Computed values

crystal	space group	system	method	lowest optical-branch frequency at the BZ center (negative for an imaginary mode) [cm-1]
ferroelectric LiNbO3	R3c	-1.5% uniaxial strain along [11-20], other dimensions held	PET-OMAD-S (machine-learned potential)	152.9
ordered Si0.5Ge0.5	Pmma	-	GGA-PBE	98.80
MoSSe	P6_3mc	-	PBE+D3(BJ)	33.45
Ca4PBiO	I4mm	same cell size and shape as Ca4AsBiO	GGA-PBE	74.74
ordered Ga0.5Al0.5As0.5Sb0.5	R3m	ε_biax = -2% in the (0001) plane	GGA-PBE	54.95
WO3	P4/nmm	-	PET-OMAD-S (machine-learned potential)	-103.9
chalcopyrite MgSiN2	-	-3.6% (001) biaxial strain, out-of-plane dimension fixed	GGA-PBEsol	313.9
Ru2PbSrO6	I-42m	-	MACE-MPA-0 (machine-learned potential)	-86.51